Simulation summary

Calculations on the removal of one surface atom as HfF4(g) on rearranged form of amorphous HfO2 with F, after replacing 3.3 O per nm² by 2 F each (1.20 nm² cell) with RPBE//r2SCAN+rVV10 (remark: not checked against measurements; a rebuilt layer, which a real surface needn't reach; an upper bound; one patch of a glass that a learned potential made; the slab may be too thin) yield an E_removal (easiest site found, any ligands from the surface) of 0.60 eV.
With r2SCAN-D4//ωB97X-D3(BJ), we obtain for the gas-phase ion-pair formation e⁻ + GeMe2(iPr) → GeMe(iPr)⁺ + CH3⁻ + e⁻ (remark: not checked against measurements) a 0 K thermochemical threshold energy of 9.60 eV.
With LAK on r2SCAN geometries, we obtain for an O atom (bonded to 2 In and 1 Zn; 3.97 Å from the defect) at an O vacancy (charge +2; the missing O was bonded to 2 In and 1 Zn; nearest metals Zn at 2.0 Å, In at 2.0 Å, In at 2.6 Å, Ga at 3.1 Å and Ga at 3.2 Å) in melt-quenched amorphous InGaZnO₄ (quench rate 270 K/ps) (remark: such values missed their lab check; a learned potential made the glass) a ¹⁷O QCC (C_Q) of 2.99 MHz.
With HSE06-D3(BJ)//r2SCAN+rVV10 with a ωB97M-V cluster correction, we obtain for the etch step (*Si)2(*SiH)GeH + H(g) → (*Si)(*SiH)GeH2 + *Si• (H• breaking the Ge-Si back bond, from the Ge side) on Si₀.₅Ge₀.₅(100)-(2×1), with one H on each dimer atom (starting geometry around one Ge atom: Ge-H bond of 1.54 Å, Ge-Si bonds of 2.40, 2.41 and 2.44 Å, in a cell of 1.22 nm²) (remark: not checked against measurements; one random arrangement of the alloy) a reaction energy relative to the separated reactants of -0.83 eV.